Within optB86b-vdW on r²SCAN geometries, K impurity in orthorhombic TiSi2 (titanium disilicide) in Cmcm (chemical potentials bounded by the elemental phases or spontaneous vacancy formation, competing compounds not considered) (remark: the same calculation in r2SCAN missed its lab check) is found to have a Ti-rich equilibrium activation enthalpy of diffusion via V_Si, with its most stable site as the zero of energy of 0.29 eV and an equilibrium activation energy for diffusion by the Si vacancy mechanism, relative to its most stable site (Si-rich limit) of 2.22 eV.

Within r²SCAN on HSE06 geometries, a complex of Au on a lattice site and Se on a lattice site in diamond cubic silicon in Fd-3m (charge +2, spin 1/2, about Cs symmetry, nucleus: Si with 3 Si at 2.32 to 2.35 Å and 1 Au at 2.41 Å, with the most spin) is found to have a N↑ − N↓ in the atom's Voronoi cell of 0.216 electrons.

Within DFT-r2SCAN, Hf0.5Zr0.5O2 with the antipolar Pbca structure (in-plane lattice fixed to the polar phase's (101) plane at +2% biaxial strain, most stable orientation of this phase, one Hf16Zr16O64 special quasirandom structure) (remark: not checked against measurements) is found to have a relative energy with respect to the ferroelectric Pca2_1 film of -2.8 meV per formula unit.

Within DFT-r2SCAN, a complex of substitutional Si on the Hf site and substitutional Si on the Hf site in monoclinic hafnium oxide in P21/c (charge -2, atom: Si with 4 O at 1.66 to 1.72 Å, part of the defect) is found to have a net Bader charge on Si in the ground state of 3.15 e.

Within r²SCAN+rVV10, the reaction O-H* + O-AlMe2* → (O)2AlMe* + CH4 (later ligand exchange; following O-H* + AlMe3 → O-AlMe2* + CH4; the grafted Al is bonded to one O and one OH of the surface) on α-cristobalite SiO2(101) with 4.9 single silanols per nm² (1.63 nm² cell) (remark: charges from the smooth valence density) is found to have an atoms-in-molecules (Bader) charge on the reacting oxygen in the activated complex of -1.54 e, an atoms-in-molecules (Bader) charge on the reacting hydrogen in the activated complex of 0.53 e, an atoms-in-molecules (Bader) charge on the reacting aluminum in the activated complex of 2.40 e and an atoms-in-molecules (Bader) charge on the reacting carbon in the activated complex of -0.74 e.

Sb diffusion along the Σ5 (210)[001] symmetric tilt grain boundary in fcc Ir was studied in DFT-PBEsol (remark: the same calculation in r2SCAN missed its lab check), where its migration energy of the Sb–vacancy pair on Ir sites along [001] equals 2.41 eV, its migration energy of the Sb–vacancy pair on Ir sites along [1-20] equals 2.90 eV, its migration energy of the Sb interstitial or interstitialcy along [001] equals 1.48 eV and its migration energy of the Sb interstitial or interstitialcy along [1-20] equals 2.21 eV.

Within DFT-HSE06, a complex of substitutional Si on the Ga site and a native N interstitial in hexagonal gallium nitride (charge +1, spin 1/2, about Cs symmetry, nucleus: N with 1 N at 1.35 Å and 2 Ga at 1.90 Å, part of the defect and with the most spin) is found to have a ¹⁴N isotropic hyperfine coupling constant of 30.0 MHz, a dipolar hyperfine coupling T of ¹⁴N (A∥ = A_iso + 2T) of 35.5 MHz, a ¹⁴N NQCC of -3.57 MHz, a η_EFG of 0.18, a N↑ − N↓ in the atom's Voronoi cell of 0.675 electrons and a s contribution to the site's PAW-sphere spin magnetisation of 0.019 electrons.

Substitutional Co on the C site in 3C-silicon carbide (q = +2, S = 1/2, Co displaced into an interstitial-vacancy-like configuration, defect density 1e20 cm⁻³, without electron-phonon scattering) was studied in HSE06 (partly with r²SCAN force constants) + T-matrix and Boltzmann transport (remark: the same calculation in r2SCAN missed its lab check on dopants that give free carriers; the defect's scattering is probably a little low; leaves out scattering by the defect's spin or reorientation; from a small supercell, whose images affect the defect strongly; rough, as a distortion around the defect is nearly unstable), where its average inverse relaxation time for phonon-defect scattering at 2 THz equals 4.1 ns⁻¹, its average inverse relaxation time for phonon-defect scattering at 3 THz equals 280 ns⁻¹, its average inverse relaxation time for phonon-defect scattering at 4 THz equals 260 ns⁻¹, its average inverse relaxation time for phonon-defect scattering at 6 THz equals 170 ns⁻¹, its average inverse relaxation time for phonon-defect scattering at 8 THz equals 180 ns⁻¹ and its average inverse relaxation time for phonon-defect scattering at 12 THz equals 150 ns⁻¹.

Within DFT-r2SCAN, tetragonal W5Si3 (pentatungsten trisilicide) in I4/mcm (W5Si3-type crystal, [100] tensile test, cell otherwise free to relax) is found to have a deformation energy ΔE at 1% strain in tension of 1.7 meV/atom, a deformation energy ΔE at 2.5% strain in tension of 10.2 meV/atom, a deformation energy ΔE at 5% strain in tension of 37.2 meV/atom, a deformation energy ΔE at 7.5% strain in tension of 75.6 meV/atom, a deformation energy ΔE at 10% strain in tension of 120.9 meV/atom and a deformation energy ΔE at 12.5% strain in tension of 169.0 meV/atom.

Within DFT-r2SCAN, the P63mc phase of ZnO incorporating 1.2×10²¹ Mn atoms per cm³ in place of 2.78% of its Zn atoms (periodic dopants in charge state q = 0, undoped lattice parameters from r2SCAN, w/o SOC) (remark: not checked against measurements) is found to have a calculated average energy above EV of the second-lowest majority-spin defect band in the gap of 0.87 eV, a calculated lowest energy of the second-lowest majority-spin impurity band in the forbidden gap, measured from the valence-band maximum of 0.78 eV, a calculated top edge of the second-lowest spin-majority impurity band in the band gap relative to the valence band maximum of 0.96 eV, an occupation of the second majority-spin in-gap impurity band counted up from the lowest of 100 %, a Mn site projection of the second-lowest spin-majority in-gap defect band of 66 % and a contribution of the neighbors of Mn to the second-lowest majority-spin impurity band in the gap of 22 %.

Within DFT-PBEsol, O transport along the Σ11 (113)/[1-10] symmetric tilt grain boundary in face-centred cubic Al (remark: the same calculation in r2SCAN missed its lab check) is found to have a sum of migration energy along [1-10] and any defect formation energy of 0.69 eV, a sum of migration energy along [33-2] and any defect formation energy of 0.88 eV, a change in diffusion activation energy from bulk to boundary (direction of lowest activation energy) of -0.35 eV and an activation energy of the triple product sδD_gb minus that of bulk diffusion (easiest direction) of -0.43 eV.

Within LAK on r²SCAN geometries, a Ga atom (bonded to 4 O; 3.96 Å from the defect) at interstitial H (charge -1; as H on metal; nearest metals Zn at 1.6 Å, Ga at 1.7 Å, Zn at 3.0 Å, Ga at 3.2 Å and In at 3.3 Å) in amorphous InGaZnO4 (cooled at 3 K/ps) (remark: such values missed their lab check; a learned potential made the glass; usually not the lowest form at this charge) is found to have a C_Q(⁷¹Ga) of 12.9 MHz.